First-principles data

At the PBE0-D3(BJ)/SMD//B3LYP-D4 level, Si–Si bond breaking in SiH3–SiH3 by the F⁻ ion in aqueous medium, a molecular cluster model of silicon (no explicit water beyond the model, etchant concentration 1 mol·L⁻¹, associative mechanism) (remark: this method missed its lab check; no saddle was found, so a constrained structure stands in for it; in ωB97M-V/SMD it lies below a neighboring minimum, so is no barrier from that side; with so few waters the separated reactants lie too high, so the etchant seems too reactive) shows a Gibbs energy of the second transition state relative to the separated reactants (Si-Si breaks, 25 °C) of 18.9 kJ/mol. At the LC-ωPBE level, a Si dangling bond (backed by three O) near the interface of SiO2 on Si0.75Ge0.25(001) strained to Si (3.6 Å into the amorphous SiO2 from interface 2, total charge 0, reaction: Si• + HF → Si-F + H) (remark: one path at one site in one model; not checked against measurements) shows a reaction energy from separated reactants to separated products of -1.07 eV. According to HSE, a carbon atom occupying an arsenic lattice site adjacent to a selenium atom occupying an arsenic lattice site in gallium arsenide (energetically preferred configuration in each charge state) has a change in formation energy at a hydrostatic volume change of -1.5% (charge 0) of -173 meV, a change in formation energy at a hydrostatic volume change of +1.5% (charge 0) of 165 meV, a change in formation energy at -2% biaxial strain in the (001) plane in the most favourable orientation (charge 0) of -280 meV, a change in formation energy at +2% biaxial strain in the (001) plane in the most favourable orientation (charge 0) of 229 meV, a change in formation energy at -1% strain under uniaxial stress along [110] in the most favourable orientation (charge 0) of -70 meV and a change in formation energy at +1% strain under uniaxial stress along [110] in the most favourable orientation (charge 0) of 50 meV. According to HSE06 ΔSCF on r2SCAN+rVV10 geometries, a surface O atom (bonded to Si, and to V of the adsorbate; 0.3 Å below the adsorbate-free surface's top heavy atom) beside the adsorbed product of the step O-H* + VO(OiPr)3 → O-V(OH)(OiPr)3* on α-cristobalite SiO2(101) with 4.9 single silanols per nm² (coverage 0.61 per nm²) (remark: its lab check passed, but had no case like this; the product may have lower forms) has a core-level O 1s binding energy (from the vacuum level of the adsorbate-free surface, calibrated to one measured line) of 536.66 eV and a core-level O 1s binding-energy shift (relative to the substrate's own line) of -1.30 eV. According to LC-ωPBE-D3(BJ)/SMD//B3LYP-D4, H3O⁺-driven hydrolytic Si–C bond breaking in aqueous solution for SiF3–C2H5, a cluster model of an unexposed or plasma-treated low-k film (1 M etchant, 3 more waters treated explicitly, associative channel) (remark: this method missed its lab check; probably too high, as the hydronium must stay beside the bond) has a Gibbs energy barrier at 25 °C (largest rise from the reactants or any minimum reached first) of 179.7 kJ/mol and a log10 of the Eyring rate per bond in s⁻¹ (25 °C, 1 mol/L of etchant) of -18.7. According to r²SCAN, an O atom (bonded to 3 In and 1 Zn; 3.70 Å from the defect) at interstitial H (charge -1; as a hydroxyl; nearest metals In at 2.5 Å, In at 2.7 Å, In at 2.8 Å, In at 2.8 Å and In at 3.1 Å) in amorphous In-Zn oxide (In:Zn = 1:1) (remark: not checked against measurements; a learned potential made the glass; it may ionize in a larger cell; metals trap two of the electrons, and in HSE06 such forms are almost never as stable as charge +1; without the cell's charged background, about 0.2 eV higher per unit of positive charge; with the core hole its sign may differ) has an initial-state O 1s binding-energy shift (relative to its element's mean in the defect-free film) of 0.10 eV and an initial-state O 1s binding-energy shift (relative to the same atom without the defect) of -0.08 eV. According to HISS, interstitial carbon close to the interface of SiO2 with the (1-100) face of 4H-SiC (1.2 Å into the amorphous SiO2 from interface 2, bonded to 1 C + 3 Si at charge +2, bonded to 4 Si at charge -2, Fermi level at the VBM of 4H-SiC, against graphite) (remark: one site in one model; includes a wider rearrangement of the stack; the defect moves or rebonds away from this site; not checked against measurements) has a formation energy (charge +1) of 0.98 eV, a formation energy (charge -1) of 4.69 eV and a formation energy (charge -2) of 8.43 eV. At the TASK on r2SCAN geometries level, Zn2SnO4 (P4122) with Ce on 6.25% of the Zn sites (1.5×10²¹ cm⁻³) (periodic array of neutral dopants, site beside 4 O, at the undoped r2SCAN lattice, site symmetry 2, no spin-orbit coupling) (remark: not checked against measurements) shows a mean energy of the lowest majority-spin Ce f level in the conduction band (above the valence band edge) of 3.74 eV, a bottom of the lowest majority-spin Ce f level in the conduction band (above the valence band edge) of 3.73 eV, a top of the lowest majority-spin Ce f level in the conduction band (above the valence band edge) of 3.78 eV, a filling of the lowest majority-spin Ce f level in the conduction band of 100 % and a share on Ce of the lowest majority-spin Ce f level in the conduction band of 96 %.